| Crystal | Space group | Case | Theory | Remark | Result |
|---|---|---|---|---|---|
| Ga3AlSb2As2 | Pmm2 | +2% biaxial strain in the (100) plane | PET-OMat-S (machine-learned potential) | - | energy relative to the unstrained cell 7.046 meV/atom; mean in-plane stress, positive in tension 2.078 GPa |
| Ge2SeTe | P3m1 | +1.5% uniaxial strain along [11-20], other dimensions held | GGA-PBEsol | - | theoretical band gap 0.30 eV |
| Hf2Zr3N5 | R-3m | +3% biaxial strain in the (0001) plane | GGA-PBE | - | strain normal to the (0001) plane -2.365 % |
| In2PN | P-4m2 | at 2 GPa | WC | without LO-TO splitting | top optical phonon 438 cm⁻¹ |